- the gas-phase dissociative electron attachment e⁻ + As(SH) → As + SH⁻: ωB97M-V//ωB97X-D3(BJ) (remark: not checked against measurements) thermochemical reaction threshold ΔE(0 K) 0.24 eV
- the gas-phase dissociative ionization e⁻ + SnH2(NHMe2) → SnH2⁺ (as loosely held pieces) + HNMe2 + 2 e⁻: CCSD(T)//ωB97X-D3(BJ) (remark: not checked against measurements) thermochemical reaction threshold ΔE(0 K) 8.82 eV
- the gas-phase dissociative ionization e⁻ + CF3CH2CF3 → CF3CHCF3 + H⁺ + 2 e⁻, parent molecule: 1,1,1,3,3,3-hexafluoropropane: PBE0-D3(BJ)//ωB97X-D3(BJ) thermochemical reaction threshold ΔE(0 K) 17.95 eV
- gas-phase electron-impact dissociative ionization e + SiFCl3 → SiCl3⁺ + F + 2e: PBE0-D3(BJ)//ωB97X-D3(BJ) (remark: not checked against measurements) thermochemical reaction threshold ΔE(0 K) 14.28 eV
- gas-phase dissociative electron attachment e⁻ + ZnPh → Zn + Ph⁻: B2GP-PLYP-D3(BJ)//ωB97X-D3(BJ) (remark: not checked against measurements) thermochemical reaction threshold ΔE(0 K) 0.06 eV
- gas-phase EI fragmentation pathway SiH2BrI + e⁻ → SiH2I + Br⁺ + 2e⁻: r²SCAN-D4//ωB97X-D3(BJ) (remark: not checked against measurements) thermochemical reaction threshold ΔE(0 K) 15.59 eV
- the gas-phase ion-pair formation e⁻ + BEt3 → BEt2⁺ + C2H5⁻ + e⁻: PBE0-D3(BJ)//ωB97X-D3(BJ) (remark: not checked against measurements) thermochemical reaction threshold ΔE(0 K) 10.40 eV
- SiFCl2⁻ + F dissociation channel of electron attachment to an isolated SiF2Cl2 molecule: B2GP-PLYP-D3(BJ)//ωB97X-D3(BJ) (remark: not checked against measurements) thermochemical reaction threshold ΔE(0 K) 3.97 eV
- the gas-phase dissociative ionization e⁻ + HfCl4(NHMe2) → HfCl3(NHMe2) + Cl⁺ + 2 e⁻: r²SCAN-D4//ωB97X-D3(BJ) (remark: not checked against measurements) thermochemical reaction threshold ΔE(0 K) 18.14 eV
- gas-phase dissociative ionization e⁻ + HfF4(PMe3) → HfF4⁺ + PMe3 + 2 e⁻: r²SCAN-D4//ωB97X-D3(BJ) (remark: not checked against measurements) thermochemical reaction threshold ΔE(0 K) 14.65 eV
- the gas-phase dissociative ionization e⁻ + MoF2Cl2 → MoF2Cl + Cl⁺ + 2 e⁻: CCSD(T)//ωB97X-D3(BJ) (remark: not checked against measurements) thermochemical reaction threshold ΔE(0 K) 16.16 eV
- the gas-phase dissociative ionization e⁻ + BH3(PH3) → BH2(PH3) + H⁺ + 2 e⁻: B2GP-PLYP-D3(BJ)//ωB97X-D3(BJ) (remark: not checked against measurements) thermochemical reaction threshold ΔE(0 K) 17.41 eV
- the gas-phase dissociative electron attachment e⁻ + WO(OMe) → WO + OCH3⁻: r²SCAN-D4//ωB97X-D3(BJ) (remark: not checked against measurements; a ground state's spin is unsure) thermochemical reaction threshold ΔE(0 K) 3.33 eV
- dissociative electron attachment to gas-phase HfCl(NH2)2 forming NH2⁻ and HfCl(NH2): PBE0-D3(BJ)//ωB97X-D3(BJ) (remark: not checked against measurements; the spin-orbit correction may lower a closed shell slightly too much) thermochemical reaction threshold ΔE(0 K) 3.94 eV
- gas-phase dissociative electron attachment e⁻ + TaCl3(OMe) → TaCl2(OMe)⁻ + Cl: PBE0-D3(BJ)//ωB97X-D3(BJ) (remark: not checked against measurements) thermochemical reaction threshold ΔE(0 K) 3.60 eV
- gas-phase ion-pair formation e⁻ + Sn(OEt) → Sn⁻ + OEt⁺ (rearranged) + e⁻: r²SCAN-D4//ωB97X-D3(BJ) (remark: not checked against measurements) thermochemical reaction threshold ΔE(0 K) 8.12 eV
- GeBrI2⁻ + I dissociation channel of electron attachment to an isolated GeBrI3 molecule: B2GP-PLYP-D3(BJ)//ωB97X-D3(BJ) (remark: not checked against measurements) thermochemical reaction threshold ΔE(0 K) -1.35 eV
- the gas-phase dissociative electron attachment e⁻ + HfF4(PMe3) → HfF3(PMe3) + F⁻: r²SCAN-D4//ωB97X-D3(BJ) (remark: not checked against measurements) thermochemical reaction threshold ΔE(0 K) 3.63 eV
- gas-phase electron-impact dissociative ionization Zr(NH2)4 + e⁻ → NH2⁺ + Zr(NH2)3 + 2e⁻: ωB97M-V//ωB97X-D3(BJ) (remark: not checked against measurements) thermochemical reaction threshold ΔE(0 K) 15.38 eV
- gas-phase electron-impact dissociative ionization e + GaCl(NH2)2 → Ga(NH2)2⁺ + Cl + 2e: ωB97M-V//ωB97X-D3(BJ) (remark: not checked against measurements) thermochemical reaction threshold ΔE(0 K) 11.16 eV
- gas-phase ion-pair formation e⁻ + AcOMe → OAc⁻ + CH3⁺ + e⁻, parent molecule: methyl acetate: CCSD(T)//ωB97X-D3(BJ) (remark: not checked against measurements) thermochemical reaction threshold ΔE(0 K) 10.29 eV
- gas-phase dissociative ionization e⁻ + SnH2(OMe)2 → SnH(OMe)2⁺ + H + 2 e⁻: PBE0-D3(BJ)//ωB97X-D3(BJ) (remark: not checked against measurements) thermochemical reaction threshold ΔE(0 K) 10.30 eV
- the gas-phase dissociative electron attachment e⁻ + BH2(iPr) → BH2 + iPr⁻: B2GP-PLYP-D3(BJ)//ωB97X-D3(BJ) (remark: not checked against measurements) thermochemical reaction threshold ΔE(0 K) 4.41 eV
- gas-phase electron-impact dissociative ionization e + SiFClI → SiClI⁺ + F + 2e: r²SCAN-D4//ωB97X-D3(BJ) (remark: not checked against measurements) thermochemical reaction threshold ΔE(0 K) 13.75 eV